Relaxed structures from a DFT study of the etch step *Hf + *OH + HBr(g) → *Hf-Br + H2O(g) (HBr turning OH into H2O; once the site has reacted with 1 HBr) on bare monoclinic HfO2(-111)

They can include metastable forms and reference structures, such as a clean host or a free molecule. Learned potentials proposed many of the starting structures, and made any amorphous part.

A slab (Br2Hf36O71), relaxed in r2SCAN+rVV10 with the first 36 atoms held:
109
Lattice="11.8704 0 0 -4.9449 11.0328 0 0 0 25" pbc="T T F"
O 7.925 3.174 6
O 2.319 6.852 6
O -3.286 10.529 6
O 10.59 0.415 6.448
O 4.985 4.093 6.448
O -0.62 7.771 6.448
O 4.385 0.5 6.553
O -1.22 4.177 6.553
O 5.045 7.855 6.553
O 8.164 0.628 6.949
Hf 9.442 2.306 6.904
O 2.559 4.306 6.949
Hf 3.837 5.984 6.904
O -3.046 7.983 6.949
Hf -1.768 9.662 6.904
O 1.771 1.988 7.136
O 8.036 5.665 7.136
O 2.431 9.343 7.136
Hf 3.791 2.556 7.16
Hf -1.815 6.234 7.16
Hf 4.451 9.911 7.16
Hf 6.25 0.095 7.445
Hf 0.579 0.316 7.425
Hf 0.645 3.773 7.445
Hf 6.844 3.994 7.425
Hf 6.91 7.45 7.445
Hf 1.239 7.671 7.425
O 5.826 2.099 7.943
O 0.221 5.776 7.943
O 6.486 9.454 7.943
O -0.571 2.208 8.154
O 5.695 5.886 8.154
O 0.089 9.564 8.154
O 8.513 3.061 8.492
O 2.908 6.738 8.492
O -2.697 10.416 8.492
O 3.736 2.901 9.121
O -1.87 6.556 9.129
O 4.396 10.267 9.131
O 6.642 0.177 9.499
O 1.027 3.853 9.503
O 7.298 7.542 9.492
O 0.23 0.279 9.734
O 6.483 3.941 9.732
O 0.892 7.624 9.729
Hf 5.5 2.019 10.039
Hf -0.117 5.703 10.03
Hf 6.139 9.389 10.024
O 4.218 0.423 10.17
O 4.871 7.79 10.168
Hf -0.302 2.259 10.321
O -1.383 4.104 10.252
Hf 5.989 5.925 10.278
Hf 0.38 9.598 10.273
Hf 8.513 3.528 10.504
Hf 2.939 7.229 10.499
Hf -2.662 10.874 10.461
O 9.651 1.68 10.587
O 4.054 5.351 10.602
O -1.569 9.028 10.56
Hf 2.78 3.774 10.719
Hf -2.845 7.432 10.735
Hf 8.362 0.099 10.768
O 1.763 1.828 11.05
O 8.032 5.515 11.03
O 2.431 9.2 11.049
O 7.232 1.926 11.279
O 1.622 5.603 11.269
O -3.985 9.289 11.268
O 4.449 2.819 11.612
O -1.07 6.598 11.622
O 5.176 10.24 11.635
O 6.042 6.508 12.259
O 0.405 10.074 12.282
O -0.212 2.697 12.409
O 8.857 3.586 12.63
O 3.218 7.248 12.612
O -2.357 10.944 12.58
O 2.425 3.667 12.82
O -3.174 7.376 12.811
O 8.009 0.016 12.856
Hf 1.543 1.69 13.186
O 6.406 3.844 13.249
Hf 1.997 5.672 13.323
Hf 2.098 9.143 13.346
Hf -3.584 9.358 13.321
Hf 7.632 2.029 13.442
Hf 7.646 5.475 13.351
O 0.287 0.139 13.636
Hf 4.479 3.25 13.569
Hf -1.116 6.936 13.583
Hf 5.165 10.579 13.594
O 0.902 7.458 13.663
O 0.08 5.107 13.79
O 5.709 1.516 13.858
Hf -1.357 3.543 13.875
Hf 5.071 7.174 13.856
O 6.405 8.836 13.869
Hf -0.485 10.839 13.881
O 9.683 1.519 13.986
O 3.873 5.278 14.187
O -2.312 5.445 14.246
O -1.715 8.982 14.198
O 3.284 1.66 14.282
O 3.951 9.034 14.307
O 6.55 6.248 14.766
O 1.018 9.967 14.774
Br 0.48 2.629 15.639
Br 8.13 3.205 15.831
